DFT results

| Crystal | System | Functional | Remark | Result |
|---|---|---|---|---|
| Si(111), with one H on each top Si atom, after 5.2 exchanges per nm² of H for Br | one impact of a neutral 25 eV Ar atom, incident along the normal, on a line that passes 0.73 Å from Br 2.2 Å above the top and 0.72 Å from Si at the top, slab at 0 K | PBEsol on r2SCAN geometries | not checked against measurements; one trajectory, not a mean | net impact-induced energy change after slab relaxation, counting departed species at rest and taking the unimpacted slab plus free projectile as zero 3.62 eV |
| fluorinated (-111) facet of m-HfO2 carrying 18.3 F per nm² | one impact of a neutral 50 eV Kr atom, impinging along the normal, aimed 0.1 Å from the highest Hf, with the line 0.54 Å from an F atom 1.8 Å over the top and 0.10 Å from an Hf atom in the top level, surface at 0 K | PBEsol on r2SCAN geometries | not checked against measurements; one trajectory, not a mean | net impact-induced energy change after slab relaxation, counting departed species at rest and taking the unimpacted slab plus free projectile as zero 8.00 eV |
| GaN(0001) with an Cl to top-Ga ratio of 3:4 | one impact of a neutral 15 eV Ar atom, at normal incidence onto a 0 K slab, aimed 0.1 Å from the highest Ga, flight line 1.78 Å from Cl (height 1.8 Å above the top) and 1.85 Å from Cl (height 1.8 Å above the top) | r²SCAN | not checked against measurements; one trajectory, not a mean; too near zero to tell its sign | net impact-induced energy change after slab relaxation, counting departed species at rest and taking the unimpacted slab plus free projectile as zero -0.02 eV |
| bare W(100) slab | one impact of a neutral 25 eV He atom, impacting along the normal, in-plane distances 1.63 Å from the uppermost W and 1.06 Å from an W 1.5 Å below the top, at 0 K | RPBE on r2SCAN geometries | not checked against measurements; a longer run might end differently; the slab is thin for this impact; one trajectory, not a mean | permanent energy change from the He impact (relaxed slab with the He and any ejected species at rest, vs. untouched slab and free projectile) 6.19 eV |